Computed values

We ran r2SCAN with HSE06 band edges on interstitial Ti (Ti_i) in o-HfO2 in Pca21 (in the growth that favours it most, with chemical potentials relative to the elements of -0.22 eV for Ti) (remark: a lower state may be missing; not checked against measurements) and found that its energy of formation for net charge +3 with the electron chemical potential at the VBM is -7.10 eV, its energy of formation for net charge +2 with the electron chemical potential at the VBM is -3.82 eV, its energy of formation for net charge +1 with the electron chemical potential at the VBM is 0.40 eV, its energy of formation for net charge 0 with the electron chemical potential at the VBM is 4.82 eV, its energy of formation for net charge -1 with the electron chemical potential at the VBM is 10.34 eV and its energy of formation for net charge -2 with the electron chemical potential at the VBM is 15.59 eV.